Computed values

NbI5 adsorbed on Si-terminated NbSi2(10-12) by rev-vdW-DF2 (remark: some starts fell apart, so it may be short-lived) → minimum bond length from adsorbed-species niobium to surface silicon 2.55 Å, d_min(Nb_ads-Nb_surf) 3.37 Å, minimum bond length from adsorbed-species iodine to surface niobium 2.84 Å, minimum bond length from adsorbed-species iodine to surface silicon 2.58 Å, maximum Nb-I bond length within the adsorbate 3.06 Å